First-principles data

solid Ti2(OiPr)6Cl2, crystalline molecular solid of P43212 symmetry, 4 formula units per primitive unit cell
functional: rev-vdW-DF2
density: 1.239 g/cm³
lattice constant a: 11.420 Å
lattice constant c: 21.416 Å

gaseous Sb(SiMe3)2, name: bis(trimethylsilyl)antimony
functional: r2SCAN-D4//ωB97X-D3(BJ)
remark: not checked against measurements
vertical ionization energy: 7.43 eV
vertical electron affinity: 1.49 eV
adiabatic electron affinity: 1.69 eV
anion vertical detachment energy: 1.86 eV

gas-phase dissociative electron attachment e⁻ + CH2NHMe → MeN=CH2 + H⁻, parent molecule: methylaminomethyl radical
functional: PBE0-D3(BJ)//ωB97X-D3(BJ)
remark: not checked against measurements
thermochemical threshold energy at 0 K: 1.03 eV

the reaction [RuCl2(CO)3]2(g) → 2 Ru(s) + 3 C(s) + 3 CO2(g) + 2 Cl2(g)
functional: rev-vdW-DF2
remark: this method missed its lab check, putting depositions too far uphill
electronic reaction energy: 2.17 eV
reaction free energy with each gas at 1 bar (200 °C): -0.09 eV
reaction free energy with each gas at 1 bar (300 °C): -0.54 eV
reaction free energy with each gas at 1 bar (400 °C): -0.97 eV

cyclic fragment cyclo[CH$_{2}$CH$_{2}$CH$_{2}$CH$_{2}$CH$_{2}$CH$_{2}$] adsorbed on Si-terminated WSi$_{2}$(112) in its tetragonal form
functional: optB88-vdW//rev-vdW-DF2
remark: the same calculation in rev-vdW-DF2 missed its lab check
adsorption energy (negative if bound): -0.57 eV
formation energy (against CH4(g) and H2(g)): 3.26 eV

monoclinic hafnia (space group #14), Ti$_{\mathrm{i}}$ defect, overall spin moment 0 μB when the defect charge is 0, 1 μB when it is -1
functional: r²SCAN
remark: the spin is unsure; a lower electronic state was found; from an extrapolated curve; such values missed their lab check
relaxation energy (charge -1, from the geometry of charge 0): 1.00 eV
Huang Rhys factor (charge -1, from the geometry of charge 0): 38

Ru at the Σ11 (332)[1-10] STGB in bcc Mo, 1 solute atom per 0.93 nm²
functional: PBEsol
remark: the same calculation in r2SCAN missed its lab check
segregation energy from a substitutional site in bulk Mo (negative if bound) (most stable site): -1.25 eV

Si (silicon), (B$_{\mathrm{Si}}$–Pt$_{\mathrm{Si}}$) defect complex, charge 0, spin 1/2, about C3v symmetry, nucleus: Si with 4 Si at 2.35 to 2.40 Å, 3.64 Å from the atom with the most spin, mean of 3 alike
functional: HSE06
remark: the isotropic part lacks core polarization
principal ²⁹Si hyperfine value (smallest in size): -27.3 MHz
principal ²⁹Si hyperfine value (middle in size): -27.9 MHz
principal ²⁹Si hyperfine value (largest in size): -45.3 MHz

wurtzite Al$_{0.75}$Sc$_{0.25}$N with 8.33% Y on the cation sublattice, (0001) film, +1% biaxial strain, one Al$_{32}$Sc$_{12}$Y$_{4}$N$_{48}$ SQS, single-domain
functional: r²SCAN
remark: not checked against measurements
elastic constant C11: 283 GPa
elastic constant C12: 137 GPa
elastic constant C13: 124 GPa
elastic constant C33: 207 GPa
elastic constant C44: 102 GPa

cubic dysprosia, Cu$_{\mathrm{i}}$ defect
functional: HSE06
distance from the Cu atom to its nearest neighbour, O (charge +3): 2.08 Å
distance from the Cu atom to its nearest neighbour, O (charge +2): 2.00 Å
distance from the Cu atom to its nearest neighbour, O (charge +1): 1.91 Å
distance from the Cu atom to its nearest neighbour, O (charge -1): 2.10 Å

Ti(NH3)Cl4 adsorbed on N/Ti-terminated TiN(100)
functional: optB88-vdW//rev-vdW-DF2
remark: the same calculation in rev-vdW-DF2 missed its lab check
formation energy (against Ti(s), HCl(g), NH3(g) and H2(g)): -10.09 eV

isolated Mg⁰–Cr⁰ atom pair, CM-frame energies, classical scattering off the repulsive wall of the lowest electronic state found
functional: scalar-relativistic Hartree-Fock
remark: not checked against measurements
momentum-transfer cross section (at 100 eV): 3.07 Å²
momentum-transfer cross section (at 300 eV): 1.67 Å²
momentum-transfer cross section (at 1000 eV): 0.739 Å²
momentum-transfer cross section (at 3000 eV): 0.334 Å²

unmodified Cu$_{2}$O (111) surface, ordered monolayer of the phosphonic acid C12H24F3O3P (R-PO(OH)2 → RPO3H* + H*, R = 12,12,12-trifluorododecyl, H* on a surface anion), areal density 2.15 nm⁻², 2-molecule supercell
functional: optB88-vdW on rev-vdW-DF2 geometries
remark: not checked against measurements; a non-stoichiometric surface may be more stable; a proton has passed between the heads, so the equation gives their average form; includes a rearrangement of the surface
reaction energy per molecule (from the uncoated surface and the gas, negative if favourable): -3.64 eV

bare Ru(0001) surface, N atom (bonded to 2 C and Si, and to Ru of the surface; one of 3 alike) of intact adsorbed SiH(NMe2)3, surface concentration Γ = 0.99 nm⁻²
functional: r2SCAN+rVV10
remark: at best metastable, as a reacted form is lower
shortest bond length N-C: 1.48 Å
longest bond length N-C: 1.49 Å
bond length N-Si: 1.80 Å
bond length N-Ru (to the surface): 2.23 Å
height above the adsorbate-free surface's top heavy atom: 2.3 Å

wurtzite GaN with 16.7% Sc on the cation sublattice, fully relaxed, single Ga$_{40}$Sc$_{8}$N$_{48}$ SQS
functional: HSE06
remark: not checked against measurements
static permittivity perpendicular to c (at fixed strain): 9.81
static permittivity along c (at fixed strain): 11.39

a-Si$_{3}$N$_{4}$ with 4.3 NH$_{2}$/nm² and 4.3 NH/nm², Hf(NO3)4 adsorbed on a full inhibitor layer of acetylacetone (enol) (bound by Hacac + NH2* → C5H7O2* + NH3; 3.4 per nm²), less one molecule per cell,, 1.16 nm² supercell
functional: transition-state theory on HSE06-D3(BJ)//r2SCAN+rVV10
remark: not checked against measurements; one patch of a glass that a learned potential made; the slab has a lower form; with estimated vibrations
Arrhenius activation energy of molecular desorption (250 °C): 1.38 eV
log10 of the rate constant of molecular desorption in s⁻¹ (150 °C): 4.2
log10 of the rate constant of molecular desorption in s⁻¹ (250 °C): 7.3
log10 of the rate constant of molecular desorption in s⁻¹ (350 °C): 9.4

extra calcium atom in amorphous hydrogenated silicon carbide (a-SiC:H) with H content of 42%, electron chemical potential at midgap
functional: DD-PBE0 on r2SCAN geometries
remark: not checked against measurements; the glass is a bond-switching model; no lower charge was tried
most stable charge state: 0.00 e

CH$_{3}$C(O)CHCHCHC(ads) → CH$_{2}$C(O)CHCHCHC(ads) + H(ads) on the Rh(211) surface
functional: rev-vdW-DF2
remark: this method missed its lab check
activation barrier from the adsorbed reactant: 0.67 eV

the gas-phase reaction TiH(OtBu)3 → Ti(OtBu)2 + tBuOH
functional: transition-state theory on ωB97M(2)//PBE0-D3(BJ)
remark: not checked against measurements; the saddle lies below the separated products; the program warned about an electronic state; the products need a change of spin
log10 of the high-pressure rate constant in s⁻¹ (200 °C): -12.5
log10 of the high-pressure rate constant in s⁻¹ (300 °C): -7.8
log10 of the high-pressure rate constant in s⁻¹ (400 °C): -4.5

aqueous cleavage of the Ge-F bond of [GeF5-F]²⁻ by water (helped by HF), 3 further explicit waters, etchant at 1 mol/L, an alternative to the lowest path found, dissociative path
functional: r2SCAN-D4/SMD//B3LYP-D4
remark: this method missed its lab check; continuum solvation is poor at so high a charge
Gibbs energy barrier at 25 °C (largest rise from the reactants or any minimum reached first): 80.1 kJ/mol

the gas-phase dissociative electron attachment e⁻ + SeH(NMe2) → Se(NMe2)⁻ + H
functional: PBE0-D3(BJ)//ωB97X-D3(BJ)
remark: not checked against measurements
thermochemical threshold energy at 0 K: 1.30 eV

AlAs (aluminum arsenide), Sb$_{\mathrm{Al}}$ defect, charge q = 0, n$_{def}$ = 1×10²⁰ cm⁻³
functional: r2SCAN + T-matrix and Boltzmann transport
remark: this method missed its lab check
mean phonon-defect scattering rate from the mass change alone (0.5 THz): 0.027 ns⁻¹
mean phonon-defect scattering rate from the mass change alone (1 THz): 0.58 ns⁻¹
mean phonon-defect scattering rate from the mass change alone (1.5 THz): 5.5 ns⁻¹
mean phonon-defect scattering rate from the mass change alone (2 THz): 55 ns⁻¹
mean phonon-defect scattering rate from the mass change alone (3 THz): 45 ns⁻¹
mean phonon-defect scattering rate from the mass change alone (4 THz): 31 ns⁻¹

polar orthorhombic (Pca21) HfO2 with Al on 3.12% of the cation sites, Sc on 3.12% of the cation sites and compensating vacancies on 1.56% of the O sites, stress-free, one quasi-random Hf30AlScO63 cell, uniform polarization reversal with oxygen crossing the cation planes, through Pbcm
functional: r²SCAN
remark: not checked against measurements
switching barrier: 191.4 meV per formula unit
energy of the reversed state relative to the start, with the dopants left in place: 21.1 meV per formula unit
spontaneous polarization (half the charge switched along c): 74.0 μC/cm²

SiBrI adsorbed on Si-terminated tetragonal MoSi2(112)
functional: RPBE//rev-vdW-DF2
remark: the same calculation in rev-vdW-DF2 missed its lab check
formation energy (against HBr(g), SiH4(g), HI(g) and H2(g)): -1.53 eV

β-Ga2O3 (space group C2/m), vacancy of O next to a vacancy of O, on the O site with 3 Ga neighbours at a mean 1.91 Å and the O site with 3 Ga neighbours at a mean 1.87 Å, net spin 1 μB at charge +3 and 0 μB at charge +2, in a metastable form at charge +3
functional: DD-r2SCAN + one-dimensional multiphonon theory with HSE06 coupling
remark: one charge is never the lowest (negative U); the pair isn't bound at some charges; other routes probably dominate; such values missed their lab check badly, and real capture can be far faster
direct multiphonon capture cross-section at 300 K (electron capture at charge +3): 3e-22 cm²

dissociative electron capture by gaseous ReO$_{2}$(OH) to form the ReO$_{2}$⁻ anion and neutral OH
functional: PBE0-D3(BJ)//ωB97X-D3(BJ)
remark: not checked against measurements
thermochemical threshold energy at 0 K: 2.69 eV

amorphous SiO2 with 4.1 OH per nm², reaction OH* + CF3C2H4SH → C3H4F3S* + H2O, 1.45 nm² cell, gas at 10 Pa
functional: transition-state theory on optB88-vdW//r2SCAN+rVV10
remark: r2SCAN+rVV10 missed its lab check on sticking probabilities; an unconfirmed saddle; one patch of a glass that a learned potential made; the slab has a lower form; with estimated vibrations
log10 of the net rate per site in s⁻¹, ignoring competing reactions (150 °C): -7.9
log10 of the net rate per site in s⁻¹, ignoring competing reactions (250 °C): -6.6
log10 of the net rate per site in s⁻¹, ignoring competing reactions (350 °C): -5.8
log10 of the net rate per site in s⁻¹, ignoring competing reactions (450 °C): -5.1

[Bi(OH)4]⁻ in aqueous solution, seesaw geometry, singlet state
functional: ωB97M-V/SMD//B3LYP-D4 with no outer waters
HOMO energy: -8.910 eV
LUMO energy (may be a diffuse state): 1.061 eV
continuum solvation energy: -347.2 kJ/mol
dipole moment (about the center of mass): 10.18 D

tausonite (STO), Hf$_{\mathrm{Ti}}$ defect
functional: r²SCAN
remark: this charge state isn't settled
distance from the Hf atom to its nearest neighbour, O (charge +1): 2.02 Å
displacement of the Hf atom from the lattice site (charge +1): 0.02 Å

AlBr$_{2}$Cl adsorbed on the Al-terminated (110) surface of γ-TiAl
functional: rev-vdW-DF2
zero-point energy change on adsorption: 0 eV
net Bader charge on the adsorbate: -1.31 e
work function change on adsorption (one adsorbate per 1.37 nm²): 0.46 eV
highest harmonic wavenumber of the adsorbate: 321 cm-1

adsorbed CH$_{3}$N(CH$_{3}$)CHO on Cu(111)
functional: rev-vdW-DF2
remark: this method missed its lab check on binding energies
harmonic free energy of adsorption at 10 Pa (200 °C): 0.61 eV
harmonic free energy of adsorption at 10 Pa (300 °C): 0.86 eV
harmonic free energy of adsorption at 10 Pa (400 °C): 1.10 eV

non-crystalline Ga-Zn oxide of metal composition Ga:Zn = 5:1, Ga atom (neighbours O at 1.88, 1.90 and 1.90 Å; nearest metal Ga at 2.83 Å; 1.98 Å from the defect) with the most spin in its sphere at an O vacancy (charge +1; the missing O was bonded to 3 Ga; nearest metals Ga at 2.0 Å, Ga at 2.4 Å, Ga at 2.5 Å, Ga at 3.1 Å and Zn at 3.5 Å)
functional: HSE06 on r2SCAN geometries
remark: a learned potential made the glass; this form is never the stable one in HSE06
net s spin on the atom (in its PAW sphere): 0.201 electrons
net p spin on the atom (in its PAW sphere): 0.134 electrons
net d spin on the atom (in its PAW sphere): 0.004 electrons